DFT results

When Pt4Rh4Mo (space group I4/mmm, tetragonal) is calculated with r2SCAN, the mean net atomic charge of Mo from Bader analysis is 1.27 e, the mean net atomic charge of Rh from Bader analysis is 0.04 e and the mean net atomic charge of Pt from Bader analysis is -0.36 e.
We ran r2SCAN on Fe9Zr2Sc (space group R-3m, rhombohedral) and found that its Vzz(Sc) is 2.64 ×10²¹ V/m², its Sc-site field-gradient asymmetry parameter is 0.00, its unsigned quadrupole coupling constant (QCC) of Sc is 14.0 MHz, its position of the highest-frequency peak in the scandium NQR spectrum is 3.01 MHz, its Vzz(Zr) is 1.90 ×10²¹ V/m² and its Zr-site field-gradient asymmetry parameter is 0.00.
We ran r2SCAN on TaHfB3 (space group Cmcm, orthorhombic) and found that its plasma frequency ωp is 4.27 eV, its r.m.s. Fermi speed is 7.42 ×10⁵ m/s, its figure of merit ρ0λ is 21.5 ×10⁻¹⁶ Ω m², its lowest Drude plasma frequency is 3.92 eV, its maximum Drude plasma frequency is 4.74 eV and its resistivity–mean free path product along the best axis is 17.5 ×10⁻¹⁶ Ω m².
We ran r2SCAN on RuGdAsO (space group P4/nmm, tetragonal) and found that its formation energy from the elements is -2.02 eV/atom.
We ran r2SCAN on Pt2Y2S7 (space group Fd-3m, cubic) and found that its elastic modulus c11 is 172 GPa, its elastic modulus c12 is 77.2 GPa and its elastic modulus c44 is 53.1 GPa.
When Tl3Er5 (space group P63/mcm, hexagonal) is calculated with r2SCAN, the plasma frequency ωp is 1.81 eV, the r.m.s. Fermi speed is 1.90 ×10⁵ m/s, the figure of merit ρ0λ is 32.9 ×10⁻¹⁶ Ω m², the lowest Drude plasma frequency is 1.75 eV, the maximum Drude plasma frequency is 1.94 eV and the resistivity–mean free path product along the best axis is 29.6 ×10⁻¹⁶ Ω m².
When Ti3ZrSb2P2 (space group P3m1, trigonal) is calculated with r2SCAN, the resistivity–mean free path product along the worst axis is 50.7 ×10⁻¹⁶ Ω m².
When NaSrCrF6 (space group P21/c) is calculated with r²SCAN+U, the elastic modulus c11 is 88.9 GPa, the elastic modulus c12 is 47.7 GPa, the elastic modulus c13 is 33.3 GPa, the elastic modulus c22 is 92.9 GPa, the elastic modulus c23 is 41.2 GPa and the elastic modulus c33 is 72.7 GPa.